Computed values

r²SCAN on r²SCAN+rVV10 geometries predicts that a surface Ti atom (bonded to 5 N, and to N of the adsorbate; level with the adsorbate-free surface's top heavy atom; one of 3 alike) beside intact adsorbed HfCp(NMe2)3 on bare TiN(100) (coverage 0.86 per nm²) has a ground-state Bader charge of Ti of 1.86 e, a final-state Bader charge of Ti, including the core-hole charge of 1.48 e and a difference between the highest and lowest initial-state Ti 2p3/2 shifts of like atoms of 0.25 eV.

r2SCAN meta-GGA gives a pair made of an O interstitial and substitutional Ti on the Hf site in monoclinic hafnium oxide (charge -2, on the O site with 3 Hf at 2.04 to 2.14 Å, atom: Ti with 7 O at 1.88 to 2.41 Å, part of the defect) a ground-state Bader charge of Ti of 2.30 e.

r2SCAN meta-GGA predicts that Ti_Cu at the ISF on the (111) plane in Cu (copper) in No. 225 has a Q$_{Bader}$(Ti), site nearest the fault plane of 1.39 e, a shortest interatomic distance from Ti at the site adjacent to the fault plane (closest site) of 2.566 Å, a QTAIM charge of Ti at a site remote from the fault of 1.39 e, a distance between Ti and its closest neighboring atom, far from the fault of 2.565 Å and a ΔV$_{rel}$ at a site remote from the fault plane of 5.2 Å^3.

r²SCAN on r²SCAN+rVV10 geometries gives a surface Ti atom (bonded to H and 8 Si; 0.1 Å above the adsorbate-free surface's top heavy atom) beside intact adsorbed SiH4 on bare TiSi$_2$ (001) substrate (C54 phase) (θ = 0.64 nm⁻²) (remark: the thin slab distorts; the surface is metastable, as it has a lower form) a ground-state Bader charge of Ti of 1.29 e and a final-state Bader charge of Ti, including the core-hole charge of 0.89 e.

r2SCAN meta-GGA predicts that a pair made of a missing Ti atom and substitutional F on the O site in anatase titanium dioxide in No. 141 (charge -3, atom: Ti with 5 O at 1.81 to 2.15 Å and 1 F at 1.97 Å, 2.0 Å from the defect) has a ground-state Bader charge of Ti of 2.31 e and a defect-induced change in the Bader charge on titanium of -0.02 e.

r²SCAN+rVV10 gives Ti (single atom) / free-standing pristine 1L 1T-ZrS$_2$ (where the adatom comes to rest) a Ti Bader charge of 1.39 e, a Hirshfeld atomic spin moment, Ti of 1.30 μB, a total magnetisation of 2 μB, a nearest-neighbour Ti–S distance of 2.32 Å and a nearest-neighbour Ti–Zr distance of 3.15 Å.

r2SCAN meta-GGA predicts that substitutional Ti on the Al site in CuAl$_2$ (copper dialuminide) in No. 140 (θ phase, 96-atom host supercell) has a net Bader charge of titanium of 1.12 e, a shortest Ti-Cu interatomic distance of 2.67 Å, a displacement of Ti from the ideal lattice site of 0.18 Å, a nearest-neighbour coordination of titanium of 11, a relaxation volume of 0.8 Å^3 and a lowest eigenvalue of the elastic dipole tensor of -2.2 eV.

r2SCAN meta-GGA predicts that a substitutional Ti dopant in Rh (rhodium) in No. 225 has a net Bader charge of titanium of 1.55 e, an atomic magnetic moment of titanium of 0.0 μB, a relaxation volume of 1.1 Å^3 and a shortest Ti-Rh interatomic distance of 2.67 Å.

r2SCAN meta-GGA gives titanium at a substitutional silicon site at the extrinsic stacking fault on the (111) plane in SiC (silicon carbide) in No. 216 (charge state 0) a Q$_{Bader}$(Ti), site nearest the fault plane of 1.84 e, a shortest interatomic distance from Ti at the site adjacent to the fault plane (closest site) of 2.002 Å, a QTAIM charge of Ti at a site remote from the fault of 1.82 e, a distance between Ti and its closest neighboring atom, far from the fault of 1.999 Å and a ΔV$_{rel}$ at a site remote from the fault plane of 5.3 Å^3.

r2SCAN meta-GGA predicts that interstitial Ti in amorphous Ti$_{47}$N$_{33}$O$_{20}$ (seeded in the largest open-volume sites and relaxed, site-averaged) (remark: a learned potential made the glass) has a Ti Bader charge at the local minimum of 1.65 e, a QTAIM atomic volume of Ti at the equilibrium position of 9.2 Å^3, a magnetic moment of Ti at rest of 0.0 μB and a minimum interatomic distance to Ti at its resting site of 2.02 Å.

r²SCAN on r²SCAN+rVV10 geometries gives a surface Ti atom (bonded to 9 Ti; level with the surface's top heavy atom; one of 16 alike) of bare Ti(0001) a ground-state Bader charge of Ti of -0.17 e and a final-state Bader charge of Ti, including the core-hole charge of -0.77 e.

r2SCAN meta-GGA predicts that a Ti atom (bonded to 3 N at 2.06 to 2.13 Å, 1 C at 2.08 Å and 2 O at 2.14 to 2.23 Å; bonded to the added C; in the electrode's outer plane that the polarization points towards) at C on O's site (1.4 Å outside the electrode's outer plane that the polarization points towards) in a stack of orthorhombic Hf$_{0.5}$Zr$_{0.5}$O$_2$ capacitor with TiN(111) electrodes and an excess of 5.6 oxygen atoms per nm² (remark: one small model of the interface; the oxide has a head-to-head domain wall) has a ground-state Bader charge of Ti of 1.77 e.

r2SCAN meta-GGA predicts that an extra Ti atom in amorphous W2N (relaxed from the largest voids, mean over sites) (remark: a learned potential made the glass) has a QTAIM charge of Ti at the saddle point of the hop with the smallest migration barrier of 1.63 e, a volume enclosed by the zero-flux surfaces around Ti at the lowest-barrier hop's saddle point of 8.7 Å^3, a magnetic moment on Ti at the transition state for the lowest-energy-barrier hop of 0.0 μB and a distance from Ti to its nearest atom at the easiest hop's saddle of 1.97 Å.

r2SCAN meta-GGA predicts that a Ti atom (bonded to 1 H at 1.78 Å and 6 N at 2.05 to 2.18 Å; bonded to the added H; 2.2 Å into the electrode from the electrode's outer plane) at interstitial H (3.2 Å into the electrode from the electrode's outer plane) in a stack of TiN(001)/a-HfO$_2$/TiN(001) MIM structure with 5.2 added oxygen atoms per nm² (remark: one small model of the interface; the stack has a lower, rebuilt form) has a ground-state Bader charge of Ti of 1.85 e.

r²SCAN on r²SCAN+rVV10 geometries predicts that a Ti atom (in C6H18N3Ti; bonded to 3 N, and to 2 O of the surface) of the adsorbed product of the step Ti(NMe2)4 → Ti(NMe2)3* + NMe2* on Ru(0001)-(2×2) with 0.25 ML of O in hcp sites (θ = 0.99 nm⁻²) (remark: the product may have lower forms) has a ground-state Bader charge of Ti of 2.06 e, a final-state Bader charge of Ti, including the core-hole charge of 1.73 e and a ΔN$_{Bader}$ of the adsorbate (core-hole state minus ground state, overestimates charge transfer) of 1.05.

r²SCAN+rVV10 gives one Ti atom on unsupported monolayer h-BN with a four-atom pore (one B and its three neighbours missing) (where the adatom comes to rest) a Ti Bader charge of 1.12 e, a Hirshfeld atomic spin moment, Ti of 1.75 μB, a total magnetisation of 2 μB and a nearest-neighbour Ti–B distance of 2.35 Å.

r2SCAN meta-GGA gives titanium on an indium site at an antiphase domain boundary lying on (110) in InAs (indium arsenide) in No. 216 (with an in-plane translation away from the ideal structure, q = +1) a Q$_{Bader}$(Ti), site nearest the fault plane of 1.40 e, a shortest interatomic distance from Ti at the site adjacent to the fault plane (closest site) of 2.455 Å, a QTAIM charge of Ti at a site remote from the fault of 1.55 e and a distance between Ti and its closest neighboring atom, far from the fault of 2.491 Å.

r2SCAN meta-GGA predicts that Ti diffusing by the vacancy mechanism in MoSi$_2$ (molybdenum disilicide) in No. 139 (substitutional on the Mo site, paired with V_Mo) (remark: a structure wasn't relaxed in its final electronic state) has a q$_{Bader}$(Ti) at the transition state of 1.16 e, a Ti magnetic moment at the saddle point of 0.0 μB, a relaxation volume at the saddle point of 7.1 Å^3, a shortest Ti-Si interatomic distance at the saddle point of 2.51 Å and a shortest Ti-Mo interatomic distance at the saddle point of 3.22 Å.

r2SCAN meta-GGA predicts that a Ti atom (bonded to 1 H at 2.03 Å, 2 C at 2.10 to 2.11 Å and 2 Al at 2.80 to 2.96 Å; bonded to the added H; 4.1 Å into the electrode from the electrode's outer plane) at interstitial H (4.1 Å into the electrode from the electrode's outer plane) in a stack of monoclinic HfO2(001) between Ti3AlC(001) electrodes (remark: one small model of the interface; the stack's own moments are left out) has a ground-state Bader charge of Ti of 1.24 e.

r2SCAN meta-GGA predicts that substitutional Ti on the Ta site in Ta$_2$N (ditantalum nitride) in No. 162 has a net Bader charge of titanium of 1.35 e, an atomic magnetic moment of titanium of 0.0 μB, a relaxation volume of -1.7 Å^3 and a shortest Ti-N interatomic distance of 2.13 Å.

rev-vdW-DF2 gives single Ti adatom on a free-standing pristine 1H-NbS$_2$ monolayer (where the adatom comes to rest) a Ti Bader charge of 1.39 e, a Hirshfeld atomic spin moment, Ti of 0.00 μB, a total magnetisation of 0 μB, a nearest-neighbour Ti–S distance of 2.23 Å and a nearest-neighbour Ti–Nb distance of 3.01 Å.

r²SCAN on r²SCAN+rVV10 geometries gives a Ti atom (bonded to 4 N, and to N of the surface) of intact adsorbed Ti(NMe2)4 on a-Si$_3$N$_4$ surface at coverages of 4.3 nm⁻² for NH$_2$ and 4.3 nm⁻² for NH (θ = 0.86 nm⁻²) (remark: one small patch, and a learned potential made the glass; the surface is metastable, as it has a lower form; partly dissociated, with a bond stretched by over 18%; a bond of the surface opens; less sure, as electrons probably drifted into a level that the hole pulls down) a final-state Bader charge of Ti, including the core-hole charge of 1.74 e and a ΔN$_{Bader}$ of the adsorbate (core-hole state minus ground state, overestimates charge transfer) of 0.22.

r2SCAN meta-GGA predicts that Ti on W's site in amorphous W36Si14N50 (mean over sites) (remark: a learned potential made the glass) has a Ti Bader charge of 1.70 e, a volume enclosed by the zero-flux surfaces around Ti of 9.3 Å^3, an on-site magnetic moment of Ti of 0.0 μB and a d$_{min}$(Ti–X), X = any neighbouring atom of 2.00 Å.

r²SCAN on r²SCAN+rVV10 geometries predicts that a Ti atom (bonded to 4 N, and to 2 Ni of the surface) of intact adsorbed Ti(NMe2)4 on clean NiAl(110) surface (θ = 1.08 nm⁻²) has a ground-state Bader charge of Ti of 1.95 e, a final-state Bader charge of Ti, including the core-hole charge of 1.54 e and a ΔN$_{Bader}$ of the adsorbate (core-hole state minus ground state, overestimates charge transfer) of 1.12.